First-principles data

Task: estimate the HISS result for CsCl-type cobalt monoaluminide (+2.4% shear, axes [110] and [001]).
Answer: density of states within about 0.2 eV of the Fermi level 0.178 states/eV per atom, mean Fermi velocity 3.667 10⁵ m/s, energy relative to the unstrained cell 3.639 meV/atom and shear stress 4.434 GPa

Task: estimate the BLYP result for rhombohedral Ag₂Ti₂C [R3̄m].
Answer: density of states within about 0.2 eV of the Fermi level 0.550 states/eV per atom

Task: estimate the mBEEF result for tetragonal ordered IrIn₀.₅Ga₀.₅ [P4/mmm].
Answer: density of states within about 0.2 eV of the Fermi level 0.296 states/eV per atom

Q: What does HSE06 give for orthorhombic AlCo₂La₂ [Immm]?
A: The density of states within about 0.2 eV of the Fermi level is 0.579 states/eV per atom, the shear modulus (Hill average) is 19.57 GPa, the Young's modulus (Hill average) is 53.83 GPa, the Poisson's ratio (Hill average) is 0.375, the longitudinal speed of sound in a polycrystal is 3.784 km/s and the transverse speed of sound in a polycrystal is 1.692 km/s.

Q: What does WC give for trigonal Al₃CuRu₂ [P3m1] (lattice fixed to that of Ag₂CuAl₃)?
A: The density of states within about 0.2 eV of the Fermi level is 0.646 states/eV per atom.

Q: What does LDA (VWN) give for rhombohedral Y₂SbTe [R3m]?
A: The density of states within about 0.2 eV of the Fermi level is 0.637 states/eV per atom and the mean Fermi velocity is 3.325 10⁵ m/s.

Q: What does PBEsol give for tetragonal PtBaK₂O₄ [I4̄m2]?
A: The density of states within about 0.2 eV of the Fermi level is 1.372 states/eV per atom, the shear modulus (Hill average) is 27.24 GPa, the Young's modulus (Hill average) is 71.03 GPa, the elastic constant C11 is 136.9 GPa, the elastic constant C12 is 67.54 GPa and the elastic constant C13 is 25.64 GPa.

Q: What does HSE06 give for cubic MnCrNb₂ [Fm3̄m] (remark: doubtful: a missing or small moment may come from starting with too little spin, or none)?
A: The density of states within about 0.2 eV of the Fermi level is 0.697 states/eV per atom.

Task: estimate the HSE06 result for LaRhGe [P4/nmm].
Answer: density of states within about 0.2 eV of the Fermi level 0.142 states/eV per atom, shear modulus (Hill average) 43.40 GPa, Young's modulus (Hill average) 104.8 GPa, elastic constant C11 162.0 GPa, elastic constant C12 58.94 GPa and elastic constant C13 37.35 GPa

Task: estimate the r2SCAN result for W2HfSi2C5 [P3m1].
Answer: density of states within about 0.2 eV of the Fermi level 0.499 states/eV per atom

Q: What does HSE12s give for tetragonal GaZn₂SrSi [I4mm] (+0.8% [100] uniaxial strain)?
A: The density of states within about 0.2 eV of the Fermi level is 0.208 states/eV per atom, the energy relative to the unstrained cell is 0.469 meV/atom and the uniaxial stress, positive in tension is 0.908 GPa.

Q: What does LDA give for Pt2Cd3 [P-3m1]?
A: The density of states within about 0.2 eV of the Fermi level is 0.374 states/eV per atom.

Q: What does r2SCAN give for AgZr2Au3 [P4/mmm]?
A: The density of states within about 0.2 eV of the Fermi level is 0.855 states/eV per atom, the Drude plasma energy (mean over directions) is 5.161 eV, the Drude plasma energy (in the basal plane) is 5.374 eV, the resistivity times mean free path, ρλ (mean over directions) is 9.901 10⁻¹⁶ Ω m², the resistivity times mean free path, ρλ (in the basal plane) is 8.621 10⁻¹⁶ Ω m² and the resistivity times mean free path, ρλ (along c) is 14.08 10⁻¹⁶ Ω m².

Task: estimate the r²SCAN+rVV10 result for rhombohedral Ta₂Nb₅ [R3̄m].
Answer: density of states within about 0.2 eV of the Fermi level 1.374 states/eV per atom

Q: What does LDA give for CaScS2 [R-3m]?
A: The density of states within about 0.2 eV of the Fermi level is 0.392 states/eV per atom and the mean Fermi velocity is 5.467 10⁵ m/s.

Q: What does PBEsol give for rhombohedral CoBaF₆ [R3̄m]?
A: The density of states within about 0.2 eV of the Fermi level is 0.852 states/eV per atom, the spin polarisation near the Fermi level is -99.98 % and the largest spin moment on one atom is 0.744 μB.

Q: What does PBEsol give for tetragonal Cu₂V₃ [I4/mmm] (under 9 GPa)?
A: The density of states within about 0.2 eV of the Fermi level is 0.701 states/eV per atom.

Q: What does LDA give for orthorhombic InNiAuPd [Pmmm]?
A: The density of states within about 0.2 eV of the Fermi level is 0.269 states/eV per atom and the mean Fermi velocity is 4.169 10⁵ m/s.

Task: estimate the HSE06 result for rhombohedral Al₃PdCa₂ [R3̄m].
Answer: density of states within about 0.2 eV of the Fermi level 0.427 states/eV per atom

Task: estimate the HSE06 result for ZrMo3C4 [I4/mmm] (on the lattice of ZrTa3C4).
Answer: density of states within about 0.2 eV of the Fermi level 0.479 states/eV per atom

Task: estimate the r²SCAN-L result for rhombohedral TiLaN₂ [R3̄m].
Answer: density of states within about 0.2 eV of the Fermi level 0.318 states/eV per atom and mean Fermi velocity 5.970 10⁵ m/s

Q: What does revTPSS give for tetragonal CuV₂Si [P4/mmm] (lattice fixed to that of V₂CuAl)?
A: The density of states within about 0.2 eV of the Fermi level is 0.550 states/eV per atom.

Q: What does BLYP give for tetragonal ordered Cd₀.₈Hg₀.₂O [I4/m]?
A: The density of states within about 0.2 eV of the Fermi level is 0.159 states/eV per atom.

Task: estimate the optB88-vdW result for cubic ZnNiLa₂ [Fm3̄m] (lattice fixed to that of Y₂NiZn).
Answer: density of states within about 0.2 eV of the Fermi level 0.927 states/eV per atom, mean Fermi velocity 3.958 10⁵ m/s and largest spin moment on one atom 0.000 μB